Simulation summary

With RPBE + harmonic transition-state theory on rescaled rev-vdW-DF2 geometries and vibrations, we obtain for nitrogen outdiffusion at the copper (100) surface (the most weakly bound atom of an adsorbed layer of 5.1 N atoms/nm² (3 per cell), with the others left on the surface, from its most stable site 2.15 to 4.3 Å deep to that up to 2.15 Å deep) (remark: not checked against measurements) a log10 of the rate constant in s⁻¹ (200 °C) of 2.6, a log10 of the rate constant in s⁻¹ (300 °C) of 4.5 and a log10 of the rate constant in s⁻¹ (400 °C) of 5.7.